First-principles data

With r2SCAN on r2SCAN+rVV10 geometries, we obtain for a Hf atom (bonded to 4 N, and to 2 O of the surface) of intact adsorbed Hf(NMe2)4 on Mo(110) with one threefold-site O atom per two top-layer Mo atoms (2×1 periodicity) (θ = 0.89 nm⁻²) (remark: partly dissociated, with a bond stretched by over 18%; at best metastable, as a reacted form is lower) a Bader charge on Hf in the ground state of 2.45 e, a Bader charge on Hf in the core-hole state, including the charge of the hole of 2.38 e and a screening electrons gained by the adsorbate with the core hole (Bader count, which overstates charge transfer) of 0.76.
With LAK on r2SCAN geometries, we obtain for Si3Ge (space group P-4m2) with 4.17% of the Si atoms replaced by B (1.5×10²¹ cm⁻³) (ordered alloy, periodic array of neutral dopants, site beside 4 Si, at the undoped r2SCAN lattice, site symmetry -42m, no spin-orbit coupling) (remark: the same calculation in HSE06 missed its lab check; another form is close in energy, and other methods may prefer it) an optical effective mass along c of the undoped host in the rigid-band approximation at the same hole concentration of 0.390 m0 and a hole optical effective mass perpendicular to c from the rigid bands of the pristine host at equal carrier density of 0.388 m0.